DFT results

crystal; space group; system; theory; calculated band gap [eV]; experiment
Ca₆MgCd₃In₂ intermetallic; I4mm, no. 107; keeping the Ca₆MgCd₃Al₂ lattice; DFT (r2SCAN); 0.0; -
Ba2AgAuO4; C2/m; -; LAK; 1.2; -
ruthenium aluminum silicide Ru₂AlSi; Fm3̄m, no. 225; +1% uniaxial deformation along [110], cell otherwise fixed; hybrid DFT (HSE06); 0.0; -
WRh₂Al intermetallic; P4/mmm, no. 123; -; r2SCAN+rVV10; 0.0; -
CsZn2BO3Cl2; R32; -1% biaxial strain in the (0001) plane; GW (G0W0@HSE06); 6.8; -
lead zinc mercury telluride Pb₃Zn₂HgTe₆; C2/m, no. 12; -; HSEsol; 0.0; -
lanthanum orthoantimonate; C2/c, no. 15; -; hybrid DFT (HSE06); 4.5; -
Ti₇Al intermetallic; P4/mmm, no. 123; -; hybrid DFT (HSE06); 0.0; -
HfIn₂Ga intermetallic; I4̄m2, no. 119; -; HISS; 0.0; -
Ag3BiTe4; C2/m; -; DFT (PBEsol); 0.0; -
WTlOBr₄; C2/m, no. 12; -0.8% biaxial strain parallel to (100); hybrid DFT (HSE06); 0.0; -
chalcopyrite copper gallium diselenide; -; +0.8% strain applied along the [100] axis; hybrid DFT (HSE06); 1.3; unstrained CuGaSe2 (chalcopyrite, I-42d): band gap 1.67 eV